Within PET-MAD-S 1.6 (machine-learned potential), GeSi3C3Sn (space group Pmm2) is found to have a lowest zone-center optical phonon frequency (negative if imaginary) of 104.9 1/cm.
Within r2SCAN, CdHgBe₂S₄ (space group P3m1) is found to have a lowest zone-center optical phonon frequency (negative if imaginary) of 32.03 1/cm, a ⟨ε_∞⟩ of 5.885 and a directionally averaged long-wavelength refractive index of 2.426.
Nb₂CoCu (space group Pm) was studied in PET-OMat-S (machine-learned potential), where its lowest zone-center optical phonon frequency (negative if imaginary) equals 111.0 1/cm.
tungsten phosphide (space group P-6m2) was studied in CHGNet 0.3.0 (machine-learned potential), where its lowest zone-center optical phonon frequency (negative if imaginary) equals 251.9 1/cm.